DFT results

| Crystal | Space group | System | Theory | Remark | Result | measured |
|---|---|---|---|---|---|---|
| Cd₃Zn₂Se₃STe | No. 8 | +1% [010] uniaxial strain | DFT (r2SCAN) | - | volume per atom 26.7 Å³/atom | - |
| BaNi2Cd | R-3m | on the lattice of BaRh2Cd | DFT (LDA) | - | N(E) within ~0.2 eV of E_F 0.703 states/eV per atom; Fermi velocity averaged over the Fermi surface 4.423 10⁵ m/s | - |
| KGaSi | No. 194 | - | BEEF-vdW | - | elastic Debye temperature θ_D 323.7 K | - |
| MgSiAsP | No. 24 | - | DFT (PBEsol) | - | volume per atom 21.9 Å³/atom | - |
| OsAu₅ | No. 65 | - | DFT (r2SCAN) | - | ρ 19.24 g/cm^3; mean NN distance 2.797 angstrom; unit-cell edge length a 4.236 angstrom; lattice constant b 11.99 angstrom; length of lattice vector c 3.992 angstrom; average of the 12 shortest interatomic distances from the Au site 2.886 angstrom | - |
| Hf₃SnO₈ | No. 121 | +3.6% (001) biaxial strain | DFT (LDA) | - | computed band gap E_g 3.09 eV | - |
| SrGa₂O₄ (strontium gallate) | No. 11 | with the lattice vectors of SrIn₂O₄ | DFT (r2SCAN) | without LO-TO splitting | ω_max(Γ) 541 cm⁻¹ | - |
| Sn₂Te | No. 194 | - | r2SCAN-L | - | N(E) within ~0.2 eV of E_F 0.484 states/eV per atom | - |
| Sc4Zr | I4/m | - | rev-vdW-DF2 | - | N(E) within ~0.2 eV of E_F 1.419 states/eV per atom | - |
| B₅N₃PAs | No. 44 | - | hybrid DFT (HSE06) | - | volume per atom 8.2 Å³/atom | - |
| MgZnGe₂P₄ | No. 82 | - | PET-OMat-S (machine-learned potential) | - | formation energy per atom -0.26 eV per atom | - |
| Zr₂ZnN | No. 63 | - | DFT (r2SCAN) | without LO-TO splitting | ω_max(Γ) 537 cm⁻¹ | - |
| GeSc2Te4 | R-3m | +1.5% biaxial strain in the (0001) plane, other dimensions held | r2SCAN+rVV10 | without LO-TO splitting | ω_max(Γ) 241 cm⁻¹ | - |
| CsYIn2I6 | R3 | - | PET-OMat-S (machine-learned potential) | - | formation energy per atom -1.21 eV per atom | - |
| Mg₂C₃ (magnesium sesquicarbide) | No. 12 | (100) in-plane biaxial strain of +3%, no out-of-plane cell relaxation | PET-MAD-S 1.6 (machine-learned potential) | - | lowest optical-branch frequency at the BZ center (negative for an imaginary mode) 205.8 cm⁻¹ | - |
| RhNi2Mg3 | P4/mmm | - | DFT (PBEsol) | - | bulk elastic modulus 107 GPa | - |
| Sn₃S₅Te | No. 8 | with the lattice vectors of W₃S₅Te | r2SCAN+D3(BJ) | without LO-TO splitting | ω_max(Γ) 400 cm⁻¹ | - |
| rock-salt BaO | Fm-3m | - | DFT (LDA) | - | volume per atom 20.3 Å³/atom | - |
| AgIn2 | R-3m | - | hybrid DFT (HSE06) | - | computed band gap E_g 0.00 eV | AgIn2 (C16, I4/mcm): band gap = 0 eV (a metal, no gap) |
| Cu₅Sn | No. 155 | - | MACE-MPA-0 (machine-learned potential) | without LO-TO splitting | ω_max(Γ) 220 cm⁻¹ | - |
| Cd₄MgBeS₂Se₄ | No. 8 | - | DFT (r2SCAN) | - | volume per atom 25.1 Å³/atom | - |
| La₃SnO | No. 221 | - | DFT (r2SCAN) | - | volume per atom 25.9 Å³/atom | - |
| Zn₃CdSeS₂Te | No. 8 | - | hybrid DFT (HSE06) | - | highest Gamma-point phonon wavenumber of the calculated cell 294.6 cm⁻¹; ΔE_mix vs. Cm Zn₄SeS₂Te and Cm Cd₄SeS₂Te -14.57 meV per atom | - |
| PtAg₂Cu₃ | No. 187 | - | AM05 | doubtful: it includes the strain energy of another functional's geometry | formation energy per atom 0.05 eV per atom | - |
| rhombohedral bismuth ferrite | No. 161 | -1% (0001) biaxial strain | PBEsol0 | - | lowest optical-branch frequency at the BZ center (negative for an imaginary mode) 85.94 cm⁻¹ | - |
| Cd₂Hg₃S₃Se₂ | No. 44 | +1.2% (001) biaxial strain | HSE12s | - | volume per atom 27.2 Å³/atom | - |
| ScAgSn | No. 186 | - | DFT (r2SCAN) | doubtful | bulk resistivity at room temperature 33.5 uOhm cm | - |
| In₆N₅As | No. 157 | - | DFT (r2SCAN) | - | volume per atom 17.2 Å³/atom | - |
| MoW3Se8 | P-6m2 | - | r2SCAN+rVV10 | without LO-TO splitting | ω_max(Γ) 334 cm⁻¹ | - |
| Sr₂IrCu | No. 160 | - | hybrid DFT (HSE06) | - | formation energy per atom -0.14 eV per atom | - |
| Na₂Ni₃Se₄ | No. 69 | - | DFT (r2SCAN) | - | volume per atom 20.3 Å³/atom | - |
| Mn₃Co₄Ge | No. 139 | (100) in-plane biaxial strain of +1.6%, no out-of-plane cell relaxation | PET-OMat-S (machine-learned potential) | - | lowest optical-branch frequency at the BZ center (negative for an imaginary mode) 149.8 cm⁻¹ | - |